Calculated properties

Calculations on Ge2Pd3Pt3 in Pmmm with DFT (r2SCAN) yield a 4d orbital population per Pd atom (occupied states) of 9.3, an occupied Pd 4d band center relative to the Fermi level of -3.18 eV, a 5d orbital population per Pt atom (occupied states) of 9.0, an occupied Pt 5d band center relative to the Fermi level of -3.46 eV, a 4s orbital population per Ge atom (occupied states) of 1.5 and an occupied Ge 4s band center relative to the Fermi level of -8.95 eV.
Calculations on Al10La2Pd in I4/mmm with DFT (r2SCAN) yield a 3p orbital population per Al atom (occupied states) of 2.1 and an occupied Al 3p band center relative to the Fermi level of -3.48 eV.
With r2SCAN+U, we obtain for Ti3O4 in Fmm2 a 3d orbital population per Ti atom (occupied states) of 2.3, a centroid of the occupied Ti 3d PDOS (E_VBM = 0) of -3.45 eV, a 2p orbital population per O atom (occupied states) of 5.0 and a centroid of the occupied O 2p PDOS (E_VBM = 0) of -5.83 eV.
With DFT (r2SCAN), we obtain for GaO6TiV in P4_2nm a 3d orbital population per V atom (occupied states) of 2.8, a centroid of the occupied V 3d PDOS (E_VBM = 0) of -4.18 eV, a 2p orbital population per O atom (occupied states) of 4.8 and a centroid of the occupied O 2p PDOS (E_VBM = 0) of -2.99 eV.
Calculations on Eu(CH3ON)2(HCO2)3 in C2 with DFT (r2SCAN) yield a 2p orbital population per N atom (occupied states) of 4.1, a centroid of the occupied N 2p PDOS (E_VBM = 0) of -5.25 eV, a 1s orbital population per H atom (occupied states) of 0.7, a centroid of the occupied H 1s PDOS (E_VBM = 0) of -6.06 eV, a 5d orbital population per Eu atom (occupied states) of 1.1 and a centroid of the occupied Eu 5d PDOS (E_VBM = 0) of -4.16 eV.
Calculations on Ba3Ga3TaSi2O14 in P321 with DFT (r2SCAN) yield a 5d orbital population per Ta atom (occupied states) of 2.3, a centroid of the occupied Ta 5d PDOS (E_VBM = 0) of -3.13 eV, a 3p orbital population per Si atom (occupied states) of 0.9, a centroid of the occupied Si 3p PDOS (E_VBM = 0) of -3.59 eV, a 2p orbital population per O atom (occupied states) of 5.1 and a centroid of the occupied O 2p PDOS (E_VBM = 0) of -1.95 eV.
Calculations on Cu3MgTe4 in P-43m with DFT (r2SCAN) yield a 3d orbital population per Cu atom (occupied states) of 9.7, an occupied Cu 3d band center relative to the Fermi level of -2.63 eV, a 5s orbital population per Te atom (occupied states) of 1.9, an occupied Te 5s band center relative to the Fermi level of -11.09 eV, a 5p orbital population per Te atom (occupied states) of 4.6 and an occupied Te 5p band center relative to the Fermi level of -2.57 eV.
With DFT (r2SCAN), we obtain for Sc2In4O9 in P-3c1 a 2p orbital population per O atom (occupied states) of 5.0 and a centroid of the occupied O 2p PDOS (E_VBM = 0) of -1.72 eV.